r²SCAN run on zinc-blende SiGe (F-43m), Rh on Si's site, an ordered alloy, charge -1, atom: Ge with 1 Rh at 2.36 Å and 3 Si at 2.42 to 2.43 Å, 2.4 Å from the defect (remark: metastable, as the same atoms form a lower defect) finished: Ge Bader charge q (ground state) = 0.03 e, shift in the QTAIM atomic charge of Ge from its value in the defect-free crystal = 0.38 e
r²SCAN on r²SCAN+rVV10 geometries run on bare Ge(100) p(2×2) surface with tilted dimers, surface Ge atom (bonded to 3 Ge, and to O of the adsorbate; 0.6 Å below the adsorbate-free surface's top heavy atom) beside intact adsorbed acetylacetone (enol), coverage 0.78 per nm² finished: ground-state QTAIM charge of Ge = 0.51 e, final-state Bader charge of Ge, including the core-hole charge = 0.29 e
r²SCAN run on an extra Ge atom in amorphous Ta36Si14N50, relaxed from the largest voids, mean over sites (remark: a learned potential made the glass) finished: electrons lost by Ge at its resting site (Bader analysis) = 0.24 e, volume of the Bader basin of Ge at its resting site = 16.4 Å^3, magnetic moment of Ge at rest (not at a saddle point) = 0.0 Bohr magnetons, shortest Ge–X distance (X = any atom), relaxed geometry = 1.96 Å
r²SCAN run on Cu (Fm-3m, cubic), Ge_Cu at the (111) CTB finished: Q_Bader(Ge), site nearest the fault plane = -0.05 e, d_min(Ge–X) at the site nearest the fault plane, X = any neighboring atom = 2.548 Å, Bader charge of Ge far from the fault = -0.04 e, nearest-neighbor distance of Ge far from the fault = 2.548 Å, relaxation volume Ω_rel in the bulk-like region distant from the fault = 3.6 Å^3
r²SCAN run on one excess Ge atom in methyl-terminated silicate glass (SiCOH) having 2 methyl groups per 3 Si atoms, charge +1, mean over cells' lowest sites (remark: the glass is a bond-switching model) finished: electrons lost by Ge according to Bader charge analysis = 0.78 e, total spin moment M_tot = 1 Bohr magnetons
r²SCAN run on rutile GeO2, N_O center, charge -1, atom: Ge with 1 N at 1.82 Å and 5 O at 1.90 to 1.94 Å, 1.8 Å from the defect finished: Ge Bader charge q (ground state) = 2.50 e, shift in the QTAIM atomic charge of Ge from its value in the defect-free crystal = -0.08 e
r²SCAN run on alpha-quartz SiO2 (P3_221, trigonal), Ge_Si-F_O, charge -1, atom: Ge with 3 O at 1.79 to 1.81 Å and 1 Si at 2.50 Å, part of the defect finished: Ge Bader charge q (ground state) = 1.50 e
r²SCAN run on Ir (Fm-3m, cubic), substitutional Ge on the Ir site at the maximum of the generalized stacking fault energy (GSFE) curve for 1/6[11-2] slip on the (111) plane finished: Q_Bader(Ge), site nearest the fault plane = 0.68 e, d_min(Ge–X) at the site nearest the fault plane, X = any neighboring atom = 2.649 Å, Bader charge of Ge far from the fault = 0.72 e, nearest-neighbor distance of Ge far from the fault = 2.715 Å, relaxation volume Ω_rel in the bulk-like region distant from the fault = 0.2 Å^3
r²SCAN run on Ti-Al compound TiAl3 (I4/mmm, tetragonal), Ge diffusion by exchange with a vacancy, on Al's site, paired with a vacancy of Al finished: Q_Bader(Ge), lowest-energy state = -1.66 e, local magnetic moment on Ge in the most stable configuration = 0.0 Bohr magnetons, defect relaxation volume in the ground state = -3.9 Å^3, nearest germanium-aluminum separation in the lowest-energy state = 2.68 Å, nearest germanium-titanium separation in the lowest-energy state = 2.81 Å
r²SCAN run on NiAl (Pm-3m), Ge on Al's site finished: QTAIM atomic charge q(Ge) = -0.14 e, local magnetic moment on Ge = 0.0 Bohr magnetons, trace of the relaxation volume tensor = 0.5 Å^3, shortest Ge-Ni interatomic distance = 2.45 Å, shortest Ge-Al interatomic distance = 2.90 Å
r²SCAN run on wurtzite AlN, Ge_N center, charge -1, atom: Ge with 4 Al at 2.20 to 2.23 Å, part of the defect finished: Ge Bader charge q (ground state) = -2.71 e
r²SCAN on r²SCAN+rVV10 geometries run on bare Si(100) p(2×2) surface with tilted dimers, Ge atom (in Cl2Ge; bonded to 2 Cl, and to Si of the surface) of reacted GeCl4 (split into Cl2Ge (on Si) and 2 × Cl (on Si)), coverage 0.85 per nm² (remark: other products may be lower; less sure, as electrons probably drifted into a level that the hole pulls down) finished: final-state Bader charge of Ge, including the core-hole charge = 0.52 e, gain in QTAIM electron population of the adsorbate due to the core hole (exaggerates the charge transfer) = 0.85
r²SCAN run on an extra Ge atom in amorphous SiO2, charge +2, mean over cells' lowest sites (remark: a learned potential made the glass) finished: electrons lost by Ge according to Bader charge analysis = 1.43 e, total spin moment M_tot = 0 Bohr magnetons
r²SCAN run on beta-Ga2O3 (C2/m, monoclinic), V_Ga-Ge_Ga, charge -2, on the Ga site with 4 O at 1.84 to 1.87 Å, atom: Ge with 6 O at 1.85 to 1.94 Å, part of the defect finished: Ge Bader charge q (ground state) = 2.51 e
r²SCAN run on alpha-Al2O3, Si_Al-Ge_Al, charge 0, atom: Ge with 6 O at 2.04 to 2.37 Å, part of the defect finished: Ge Bader charge q (ground state) = 1.37 e
r²SCAN run on Al (Fm-3m), cleavage through a sheet of Ge on Al sites in the (111) plane, 3.63 Ge per nm² or 1 per 4 primitive cells of the plane, neutral cell, cut between atomic planes 2.30 Å apart, with Ge in the crystal before cleaving finished: QTAIM atomic charge q(Ge) = -1.37 e, shortest Ge-Al interatomic distance = 2.82 Å, out-of-plane expansion at the sheet = 0.00 Å